Calculated properties

- the reaction CH3C(CH)CHC(CH2)CH2* + O* → CH3C(C)CHC(CH2)CH2* + OH* on Ru(10-15): r²SCAN+rVV10//rev-vdW-DF2 (remark: the same calculation in rev-vdW-DF2 missed its lab check) activation energy relative to the separately adsorbed reactants 1.10 eV